Calculated properties

| crystal | symmetry | method | remark | net magnetic moment [μB/atom] |
|---|---|---|---|---|
| SnNi2Y2 | P4/mbm, no. 127 | r2SCAN | - | 0.00 |
| VNbCs2Br6 | P-3m1, no. 164 | r2SCAN+U | - | 0.60 |
| zinc-blende LiBr | - | r2SCAN | - | 0.00 |
| fenaksite (FeNaKSi4O10) | - | r2SCAN+U | the magnetic order is undecided | 0.24 |
| MnF3 | C2221, no. 20 | r2SCAN+U | - | 1.00 |
| LaPtAg2 | Cmcm | PBE | - | 0.00 |
| PrPt3Hg5 | Amm2 | r2SCAN | 4f moments left out | 0.00 |
| BeTb2S4 | Pm, no. 6 | r2SCAN+rVV10 | 4f moments left out | 0.00 |
| zinc-blende CdTe | F-43m | r2SCAN+D4 | - | 0.00 |
| NaCuCr2S4 | Ima2 | r2SCAN | - | 0.75 |
| Zr2Mg3F14 | C2/m, no. 12 | r2SCAN | - | 0.00 |
| Lu3AsTe2Cl2 | Cmmm | r2SCAN | - | 0.00 |